A neutral vacancy on the magnesium sublattice (V_Mg) (next to 1 S and 3 Se) in Mg3Zn4S2Se5 (R3m, No. 160) (42 atoms per supercell) was studied in SOGGA11 (remark: doubtful: the moment doesn't fit the electron count, so bands are partly filled on this k-mesh), where its total magnetic moment per cell equals 0.846 μB and its maximum local spin moment equals 0.101 μB.
The (100) facet of Ta2SnSe4 (tantalum tin selenide) (Imm2, No. 44) (3.4 Å thin film) was studied in DFT-PBEsol, where its surface formation energy equals 0.9 J m-2.
BaSr2IrO6 (C2/m) was studied in MACE-MPA-0 (machine-learned potential), where its formation energy equals -2.1 eV per atom.
HfTa2Zr3GaBi2 (Amm2, No. 38) was studied in DFT-PBEsol, where its formation energy equals -0.3 eV per atom.
A free-standing 2D crystal of SiBiTe3 was studied in DFT-r2SCAN, where its EA equals 3.9 eV.
Within DFT-PBEsol, the (100) intermetallic Cu3Al5 surface (C2/m, No. 12) (13.9 Å thin film) is found to have a work function of 4.5 eV.
Silicon on the aluminum site (Si_Al) in intermetallic ZrPt3Al2 (P6_3/mmc, No. 194) (on 1 of 12 sublattice sites) was studied in r2SCAN+rVV10, where its energy of substitution equals 0.9 eV.
A neutral Se interstitial in Y5SiSe5 (P-1) (33-atom cell) was studied in DFT-HSE06, where its average DOS within approximately ±0.4 eV of the Fermi level equals 0.208 states/eV per atom.
A neutral In vacancy in MgIr2In (P4/mmm) (32-atom cell, from the pure elements) was studied in r2SCAN+SOC, where its defect formation enthalpy ΔH_f equals 4.1 eV.
the (110) intermetallic Pd8AgGa2 surface (C2/m, No. 12) (7.6 Å thin film) was studied in DFT-HSE06, where its average DOS within approximately ±0.2 eV of the Fermi level equals 0.279 states/eV per atom.
Within DFT-HSE06, NbV5C4 (niobium vanadium carbide) (P4/m, No. 83) is found to have a computed VBM–CBM gap of 0.0 eV.
ZrNbFe2P2 (zirconium niobium iron phosphide) (Pmn2_1, No. 31) was studied in mBEEF, where its volume per atom equals 13 Å³/atom.